Computed values

Pt3Ag2 [P-3m1, trigonal] by r2SCAN meta-GGA -> ε_1 at 633 nm -12, Im(ε) at 633 nm 15
GeBrCl [P-1, triclinic] by r2SCAN+rVV10 -> effective electron mass at 17° to the [1−10] direction 0.37 m₀, effective electron mass at 13° to the [110] direction 2.0 m₀, effective electron mass at 11° to the c direction 3.9 m₀
Hf3Cu4Si4 [Immm, orthorhombic] by HSE06 hybrid DFT -> theoretical E_g 0.00 eV
CuPdSe [C2/m, monoclinic] by r2SCAN meta-GGA -> E_f -0.16 eV per atom
thortveitite-type In2Ge2O7 [C2/m] by HSE06 hybrid DFT -> theoretical E_g 3.86 eV [experiment: band gap = 4.43 eV]
SrGaAlSe4 [P4/nbm, tetragonal] by r2SCAN+rVV10 -> bulk/shear modulus ratio 1.59, v_l 3.85 km/s, transverse sound velocity 2.25 km/s, mean sound velocity v_m 2.50 km/s, Debye temp. 249 K, glass limit of κ_lat 0.52 W/m-K
ScCu9In2 [R-3m] by r2SCAN meta-GGA -> atomic volume 14.1 Å3/atom
Ca5Pa3N8 [R-3m] by r2SCAN meta-GGA -> occupation n_6d per Pa atom 2.0, mean energy of the filled protactinium 6d states measured from the Fermi level -4.21 eV, occupation n_5f per Pa atom 1.5, mean energy of the filled protactinium 5f states measured from the Fermi level -3.12 eV, occupation n_2p per N atom 4.2, mean energy of the filled nitrogen 2p states measured from the Fermi level -3.58 eV
Ni2RuIr [I-4m2] by r2SCAN meta-GGA -> average atomic basin volume of nickel from Bader analysis 9.9 Å3, average atomic basin volume of ruthenium from Bader analysis 13.3 Å3, average atomic basin volume of iridium from Bader analysis 15.6 Å3
BaNi2As4 [Immm, orthorhombic] by r2SCAN meta-GGA -> ρλ along the worst axis 46.6 ×10⁻¹⁶ Ω m²
C6H20CuNiO16 [P-1] by r2SCAN+U+rVV10 -> EFG tensor eigenvalue V_zz for Cu -16.6 ×10²¹ V/m², EFG asymmetry parameter η at the Cu site 0.12, absolute value of the nuclear quadrupole coupling constant of copper 88.1 MHz, highest ν_NQR(Cu) 44.2 MHz, EFG tensor eigenvalue V_zz for Ni -2.26 ×10²¹ V/m², EFG asymmetry parameter η at the Ni site 0.47
ScAl3Ge3 [R-3, rhombohedral] by r2SCAN meta-GGA -> absolute value of the nuclear quadrupole coupling constant of aluminum 1.83 MHz, highest ν_NQR(Al) 0.503 MHz, EFG tensor eigenvalue V_zz for Ge 5.13 ×10²¹ V/m², EFG asymmetry parameter η at the Ge site 0.80, absolute value of the nuclear quadrupole coupling constant of germanium 24.3 MHz, highest ν_NQR(Ge) 3.83 MHz